Simulation summary

| crystal | symmetry | functional | c$_{11}$ [GPa] | c$_{12}$ [GPa] | c$_{13}$ [GPa] | c$_{33}$ [GPa] | c$_{66}$ [GPa] |
|---|---|---|---|---|---|---|---|
| LaAuSb2 | P4/nmm | LDA | 130 | 55.6 | 63.6 | 96.2 | 48.1 |